Calculated properties

DFT (PBEsol) predicts that RhNi$_2$Ag$_3$ (P4/mmm, No. 123) has a lowest optical phonon at the zone centre (negative if imaginary) of 73.07 cm⁻¹. r2SCAN meta-GGA predicts that hafnium monosilicide (HfSi) (Cmcm, No. 63) (using the TiSi cell parameters) has a resistivity at 300 K of 7.3 μΩ cm. rMS-RPBEl predicts that CsZnTlCl$_4$ (I4mm, No. 107) has a theoretical band gap of 3.95 eV. DFT (PBEsol) gives Cs$_2$NaAsBrCl$_5$ (I4mm, No. 107) a transverse speed of sound in a polycrystal of 1.834 km/s and an elastic Debye temperature of 197.4 K.